DFT results

## 4H-SiC, Cl-Ti pair (Cl_C–Ti_Si), 4H polytype, charge +1, spin 1, on the quasi-cubic site of C and the quasi-cubic site of Si, about Cs symmetry, nucleus: Cl with 3 Si at 2.24 to 2.57 Å and 1 Ti at 2.41 Å, part of the defect, 2.41 Å from the atom with the most spin
HSE06 results
remark: the ground state is unsure; the isotropic part lacks core polarization; in a test radical the isotropic part was over 25% off the all-electron value
smallest-magnitude principal component of A(³⁵Cl): 36.5 MHz
³⁵Cl principal hyperfine coupling constant of intermediate magnitude: 36.9 MHz
³⁵Cl principal hyperfine coupling constant of largest magnitude: 38.5 MHz